GW (G0W0 from PBE) run on HfZrNi2Sn2 (R3m), uniaxially strained by -2% along [0001] finished: calculated bandgap energy = 0.73 eV